Simulation summary

We ran GGA-PBEsol on SrRuTeO₆ (P312) (-0.8% strain applied along the [0001] axis) and found that its net magnetization is 0.22 μ_B/atom.
When black phosphorus (Cmce) (-2.25% strain applied along the [100] axis) is calculated with LDA (VWN), the density of states within about 0.2 eV of the Fermi energy is 0.046 states/eV per atom.
We ran r²SCAN on Ga₂Al₂BP₅ (R3m) (biaxially strained by +1% in the (101̄0) plane) and found that its lowest zone-center optical phonon frequency (negative if imaginary) is 69.94 cm⁻¹.
We ran GGA-PBEsol on GaMoO₄F (P4/nmm) and found that its m_h* (harmonic average over directions) is 2.335 m₀, its G_H is 46.86 GPa, its Young's modulus (Voigt–Reuss–Hill average) is 121.7 GPa, its elastic stiffness c11 is 219.8 GPa and its elastic stiffness c12 is 76.42 GPa.
When BaMgZn (P4/nmm) (keeping the BaMgAu lattice) is calculated with r²SCAN, the phonon-limited basal-plane resistivity at 300 K is 22.86 micro-ohm cm, the electron-phonon coupling strength λ is 0.484 and the electron mean free path λ (300 K) is 6.079 nm.
When ZrTa₂C (Cmmm) is calculated with PET-OMat-S (machine-learned potential), the heat of formation is -0.46 eV atom⁻¹.
When Pd₂InHf (P4/mmm) is calculated with GGA-PBEsol, the lowest zone-center optical phonon frequency (negative if imaginary) is 88.30 cm⁻¹.
We ran PET-OMAD-S (machine-learned potential) on ScAgS₂ (C2) and found that its volume is 18.9 Å^3/atom.
When sodium cadmium phosphate (NaCdPO₄) (I4̄) (biaxially strained by -3% in the (100) plane) is calculated with r²SCAN, the static dielectric constant is 5.8.
When BaSnSb₂O₈ (P3̄m1) is calculated with SevenNet-0 (machine-learned potential), the bulk modulus K is 55 GPa.
When Na₂PdPtP₂S₈ (Fmmm) is calculated with r2SCAN+D3(BJ)-ATM, the electron band mass is 0.49 m₀.
We ran HSE on Cu4Si (I4/m) (+2.25% uniaxial strain along [001], other dimensions held) and found that its density of states within about 0.2 eV of the Fermi energy is 0.192 states/eV per atom, its energy difference ΔE with respect to the unstrained lattice is 3.440 meV/atom and its applied uniaxial stress (σ > 0 for tension) is 3.997 GPa.
We ran HSE on Cu₂In₃ (P3̄m1) and found that its volume is 19.7 Å^3/atom.
When In₂Ga₂PAs₃ (R3m) (2 GPa) is calculated with r²SCAN, the volume is 24.2 Å^3/atom.
We ran SevenNet-l3i5 (machine-learned potential) on SrZn₂Pd₃ (P6/mmm) and found that its volume is 18.9 Å^3/atom.
We ran SevenNet-l3i5 (machine-learned potential) on FePd₂Rh (I4̄m2) (4 GPa) and found that its volume is 14.3 Å^3/atom.
We ran r²SCAN on CoNiCu₁₀ (C2/m) and found that its density of states within about 0.4 eV of the Fermi energy is 0.412 states/eV per atom, its spin polarisation in the vicinity of the Fermi level is -12.70 %, its highest zone-center phonon frequency of the computed cell is 268.2 cm⁻¹, its maximum local spin moment is 1.901 μ_B and its mixing enthalpy with respect to C2/m NiCu₅ and C2/m CoCu₅ is -1.196 meV/atom.
When AlB₃PAs₃ (Pm) is calculated with GGA-PBEsol, the bulk modulus K is 117 GPa.
When Ir2B3 (P63/mmc) is calculated with SCAN+rVV10, the heat of formation is -0.14 eV atom⁻¹.
When orthorhombic potassium niobate is calculated with evGW0@r2SCAN, the calculated smallest direct gap is 4.632 eV.
When Sc₃TiAu₄ (P4/mmm) is calculated with GGA-PBEsol, the heat of formation is -0.70 eV atom⁻¹.
We ran GFN1-xTB (tight binding) on In₃P₂As (Pmn2₁) (remark: without LO-TO splitting) and found that its highest optical phonon frequency at Γ is 348 cm⁻¹.
We ran GFN1-xTB (tight binding) on germanium-III and found that its energy difference ΔE relative to the diamond-type (A4) structure is 152.0 meV/atom.
We ran LDA on SnGe (P6̄m2) (-3% strain applied along the [0001] axis) and found that its volume is 27.6 Å^3/atom.